Within r2SCAN meta-GGA, Ta3Nb3Sb2 (Pmm2) is found to have a unscreened plasma energy of free electrons of 2.47 eV, a lowest plasmon of 20.39 eV, a sunlight absorbed by an opaque piece of 41 %, a daylight through a 10 nm film of 16 %, a width of hyperbolic range of 0.00 eV and a mean interband ε2 from 800 to 2500 nm of 46.
the cobalt manganese silicide Co2MnSi (P4/mmm) was studied in r2SCAN meta-GGA, where its unscreened plasma energy of free electrons equals 3.90 eV, its least unscreened plasma energy over polarisations equals 3.82 eV, its lowest plasmon equals 19.58 eV, its sunlight absorbed by an opaque piece equals 50 %, its daylight through a 10 nm film equals 24 % and its width of hyperbolic range equals 0.00 eV.
the Ba-Ag-Au compound Ba2AgAu (Pmc21) was studied in r2SCAN meta-GGA, where its unscreened plasma energy of free electrons equals 2.62 eV, its least unscreened plasma energy over polarisations equals 2.48 eV, its lowest plasmon equals 7.25 eV, its plasmonic quality −ε1/ε2 at 633 nm equals 0.45, its sunlight absorbed by an opaque piece equals 44 % and its daylight through a 10 nm film equals 45 %.
Within r²SCAN+rVV10, the barium silver nitride BaAgN (C2/m) is found to have a unscreened plasma energy of free electrons of 2.92 eV, a least unscreened plasma energy over polarisations of 1.93 eV, a lowest plasmon of 7.46 eV, a sunlight absorbed by an opaque piece of 52 %, a daylight through a 10 nm film of 44 % and a width of hyperbolic range of 0.00 eV.
Within r2SCAN meta-GGA, SrPt2GaGe (P4/nmm) is found to have a unscreened plasma energy of free electrons of 4.63 eV, a least unscreened plasma energy over polarisations of 2.78 eV, a lowest plasmon of 12.80 eV, a plasmonic quality −ε1/ε2 at 633 nm of 0.77, a sunlight absorbed by an opaque piece of 33 % and a daylight through a 10 nm film of 35 %.
Within r²SCAN+rVV10, the rubidium yttrium copper antimonide RbYCu2Sb2 (P-3m1) is found to have a unscreened plasma energy of free electrons of 2.14 eV, a least unscreened plasma energy over polarisations of 0.29 eV, a lowest plasmon of 0.73 eV, a width of clear window above plasmon of 0.31 eV, a sunlight absorbed by an opaque piece of 62 % and a daylight through a 10 nm film of 35 %.
the Rh-Ir-Ga compound RhIrGa2 (P4/mmm) was studied in r2SCAN meta-GGA, where its unscreened plasma energy of free electrons equals 5.21 eV, its lowest plasmon equals 19.78 eV, its sunlight absorbed by an opaque piece equals 46 %, its daylight through a 10 nm film equals 27 %, its width of hyperbolic range equals 0.00 eV and its mean interband ε2 from 800 to 2500 nm equals 21.
the W-Ir-Pd compound W2Ir9Pd (P4/mmm) was studied in r2SCAN meta-GGA, where its unscreened plasma energy of free electrons equals 5.35 eV, its least unscreened plasma energy over polarisations equals 3.80 eV, its plasmonic quality −ε1/ε2 at 633 nm equals 0.01, its sunlight absorbed by an opaque piece equals 30 %, its daylight through a 10 nm film equals 8 % and its width of hyperbolic range equals 0.00 eV.
the Ti-Cu-In compound Ti2CuIn (P4/mmm) was studied in r2SCAN meta-GGA, where its unscreened plasma energy of free electrons equals 3.98 eV, its least unscreened plasma energy over polarisations equals 2.88 eV, its lowest plasmon equals 14.12 eV, its sunlight absorbed by an opaque piece equals 45 %, its daylight through a 10 nm film equals 24 % and its width of hyperbolic range equals 0.00 eV.
Within r2SCAN meta-GGA, the calcium palladium arsenide CaPd2As2 (P4/nmm) is found to have a unscreened plasma energy of free electrons of 4.14 eV, a least unscreened plasma energy over polarisations of 3.41 eV, a lowest plasmon of 14.77 eV, a plasmonic quality −ε1/ε2 at 633 nm of 0.94, a sunlight absorbed by an opaque piece of 38 % and a daylight through a 10 nm film of 50 %.
Y4As3S (I4/mmm) was studied in r2SCAN meta-GGA, where its unscreened plasma energy of free electrons equals 3.79 eV, its least unscreened plasma energy over polarisations equals 3.65 eV, its lowest plasmon equals 1.21 eV, its width of clear window above plasmon equals 0.28 eV, its sunlight absorbed by an opaque piece equals 63 % and its daylight through a 10 nm film equals 51 %.
Mg3PdAu (Cmcm) was studied in r2SCAN meta-GGA, where its unscreened plasma energy of free electrons equals 6.77 eV, its least unscreened plasma energy over polarisations equals 5.65 eV, its lowest plasmon equals 8.28 eV, its plasmonic quality −ε1/ε2 at 633 nm equals 1.0, its sunlight absorbed by an opaque piece equals 22 % and its daylight through a 10 nm film equals 31 %.
Within r2SCAN meta-GGA, the erbium cobalt germanide ErCo6Ge6 (P6/mmm) is found to have a unscreened plasma energy of free electrons of 2.23 eV, a lowest plasmon of 19.23 eV, a sunlight absorbed by an opaque piece of 47 %, a daylight through a 10 nm film of 27 % and a mean interband ε2 from 800 to 2500 nm of 43.
the titanium silver carbide Ti4AgC3 (P63/mmc) was studied in r2SCAN meta-GGA, where its unscreened plasma energy of free electrons equals 2.80 eV, its lowest plasmon equals 11.86 eV, its sunlight absorbed by an opaque piece equals 46 %, its daylight through a 10 nm film equals 30 %, its width of hyperbolic range equals 0.00 eV and its mean interband ε2 from 800 to 2500 nm equals 39.
the Sr-Au-Sn compound Sr2Au6Sn3 (P-62m) was studied in r2SCAN meta-GGA, where its unscreened plasma energy of free electrons equals 3.69 eV, its least unscreened plasma energy over polarisations equals 3.12 eV, its lowest plasmon equals 11.09 eV, its plasmonic quality −ε1/ε2 at 633 nm equals 0.39, its sunlight absorbed by an opaque piece equals 38 % and its daylight through a 10 nm film equals 34 %.
L12 scandium trialuminide was studied in r2SCAN meta-GGA, where its unscreened plasma energy of free electrons equals 5.91 eV, its lowest plasmon equals 15.54 eV, its sunlight absorbed by an opaque piece equals 40 %, its daylight through a 10 nm film equals 11 % and its mean interband ε2 from 800 to 2500 nm equals 12.
PdCu8 (I4/mmm) was studied in r2SCAN meta-GGA, where its unscreened plasma energy of free electrons equals 7.01 eV, its least unscreened plasma energy over polarisations equals 6.56 eV, its plasmonic quality −ε1/ε2 at 633 nm equals 1.0, its sunlight absorbed by an opaque piece equals 24 %, its daylight through a 10 nm film equals 34 % and its width of hyperbolic range equals 0.00 eV.
Within r2SCAN meta-GGA, the Pd-Pt-Al compound Pd2Pt6Al (P42/mnm) is found to have a unscreened plasma energy of free electrons of 4.92 eV, a plasmonic quality −ε1/ε2 at 633 nm of 0.84, a sunlight absorbed by an opaque piece of 25 %, a daylight through a 10 nm film of 21 %, a width of hyperbolic range of 0.00 eV and a mean interband ε2 from 800 to 2500 nm of 59.
Within r2SCAN meta-GGA, Pd4Ba2Ge3Sb (P-4m2) is found to have a unscreened plasma energy of free electrons of 3.89 eV, a least unscreened plasma energy over polarisations of 2.33 eV, a lowest plasmon of 12.13 eV, a plasmonic quality −ε1/ε2 at 633 nm of 0.62, a sunlight absorbed by an opaque piece of 40 % and a daylight through a 10 nm film of 41 %.
Within r2SCAN meta-GGA, quadruple perovskite Ru4Cu3SrO12 is found to have a unscreened plasma energy of free electrons of 2.28 eV, a sunlight absorbed by an opaque piece of 65 %, a daylight through a 10 nm film of 56 % and a mean interband ε2 from 800 to 2500 nm of 9.7.
Within r2SCAN meta-GGA, the V-Mo-Rh compound VMo2Rh9 (P4/mmm) is found to have a unscreened plasma energy of free electrons of 5.50 eV, a least unscreened plasma energy over polarisations of 5.33 eV, a lowest plasmon of 9.62 eV, a plasmonic quality −ε1/ε2 at 633 nm of 0.09, a sunlight absorbed by an opaque piece of 27 % and a daylight through a 10 nm film of 5 %.
Within r2SCAN meta-GGA, CaScSi2 (Amm2) is found to have a unscreened plasma energy of free electrons of 3.19 eV, a least unscreened plasma energy over polarisations of 1.48 eV, a lowest plasmon of 14.44 eV, a sunlight absorbed by an opaque piece of 55 %, a daylight through a 10 nm film of 32 % and a width of hyperbolic range of 0.00 eV.
the titanium gallium phosphide Ti6GaP2 (P-62m) was studied in r2SCAN meta-GGA, where its unscreened plasma energy of free electrons equals 2.30 eV, its least unscreened plasma energy over polarisations equals 1.75 eV, its lowest plasmon equals 18.87 eV, its plasmonic quality −ε1/ε2 at 633 nm equals 0.28, its sunlight absorbed by an opaque piece equals 43 % and its daylight through a 10 nm film equals 31 %.
ScRhIn (P-62m) was studied in r2SCAN meta-GGA, where its unscreened plasma energy of free electrons equals 3.33 eV, its least unscreened plasma energy over polarisations equals 3.23 eV, its lowest plasmon equals 12.44 eV, its sunlight absorbed by an opaque piece equals 46 %, its daylight through a 10 nm film equals 26 % and its width of hyperbolic range equals 0.00 eV.